HISS gives substitutional Sr on the Zr site in monoclinic ZrO2 (space group P2_1/c) (overall spin moment 1 μB when the defect charge is +1, 0 μB when it is 0) (remark: the same atoms are lower as another defect; the host also self-traps holes; such barriers missed their lab check, and real ones can be far lower) a hole capture barrier E_b (classical, CCD, initial charge state q = 0) of 0.01 eV and a hole capture barrier from Marcus theory (initial charge state 0) of 0.01 eV.